Simulation summary

| crystal | case | method | Co partial atomic charge (IAO) [e] | mean intrinsic atomic orbital charge per pyrazole ligand [e] | average H2O ligand charge (IAO) [e] | intrinsic atomic orbital (IAO) charge of the hydroxo ligand [e] | q_IAO(most positive H) [e] | Nα − Nβ on Co |
|---|---|---|---|---|---|---|---|---|
| [Co(C₃H₄N₂)₂(OH)(H₂O)₃]⁺ in aqueous solution | octahedral, quartet, ligand bound by 2 ring N, protonated at ring N ×2; ligand, in any protonation state: pyrazole | ωB97M-V/SMD//B3LYP-D4 with no outer waters | 1.37 | 0.08 | 0.07 | -0.76 | 0.429 | 2.77 |